Computed values

HSE06 gives NbAu2 (space group I4/mmm) a formation energy from the elements of -0.1 eV atom⁻¹.

PET-OMat-S (machine-learned potential) predicts that Zr3FeO (space group Pm-3m) (remark: not the ground state) has a longitudinal sound velocity vl (polycrystalline) of 5.470 km/s, a transverse sound velocity vt of the polycrystalline aggregate of 2.742 km/s and a θD^el of 350.4 K.

LDA gives TaZn2Al (space group P4/mmm) a DOS near EF (about ±0.2 eV) of 0.234 states/eV per atom.

PET-MAD-S 1.6 (machine-learned potential) predicts that MoZn2 (space group R-3m) has a lowest zone-center optical phonon frequency (negative if imaginary) of 91.10 1/cm.

MACE-MPA-0 (machine-learned potential) predicts that Sc3GaAl2N6 (space group P3m1) (remark: without LO-TO splitting) has a highest Γ-point phonon frequency of 701 1/cm.

HSE06+BSE gives GeBiF5 (space group C2/c) a refractive index n at 589 nm with electron-hole interaction of 1.986.

r²SCAN gives LiSnP (space group R-3m) a theoretical density of 4.202 g/cm³, an average nearest-neighbor distance of 2.608 Å, a unit cell dimension a of 4.087 Å, a c lattice constant of 25.68 Å and an avg. NN distance at the P site (7 neighbors) of 2.627 Å.

MS0 predicts that BaAuIn3 (space group I4mm) has an atomic volume of 27 A^3/atom.

GGA-PBEsol gives SnSe2 (space group I-42d) (-1.5% uniaxial strain parallel to [110]) (remark: doubtful: it relaxed to a cell whose proportions differ from the given one's by over 8%) a strain energy of 0.248 meV per atom and a uniaxial stress σ (positive in tension) of -0.188 GPa.

r2SCAN+rVV10 gives Ba2ZrSnO6 (space group Fm-3m) an atomic volume of 14 A^3/atom.

LDA gives MgLa2TiO6 (space group R-3) a formation energy from the elements of -3.6 eV atom⁻¹.

GGA-PBEsol gives Cd2OS (space group I-42d) an atomic volume of 20 A^3/atom.

GGA-PBEsol gives V3PdCu (space group I4mm) a lowest zone-center optical phonon frequency (negative if imaginary) of 136.1 1/cm, a ρph(300 K) in the ab plane of 32.04 μΩ·cm, a phonon-limited electrical resistivity ρc at 300 K of 61.76 μΩ·cm, a λ of 0.443 and an electron mean free path at 300 K of 3.938 nm.

r²SCAN predicts that Na4AuI2Cl (space group P2/m) has a hole eff. mass (directional harmonic avg.) of 0.828 m_e and a maximum phonon frequency at Γ (simulation cell) of 195.0 1/cm.

PET-MAD-S 1.6 (machine-learned potential) gives Pt2CuAl (space group Pmmm) an atomic volume of 14 A^3/atom.

GGA-PBEsol predicts that ZrNbSn (space group I4/mmm) (+3% biaxial (110) strain at constant perpendicular cell length) has a lowest zone-center optical phonon frequency (negative if imaginary) of 79.97 1/cm.